DFT results

Q: What does DFT-r2SCAN give for K2SnSe3 (C2/m, #12)?
A: The formation energy is -1.04 eV per atom.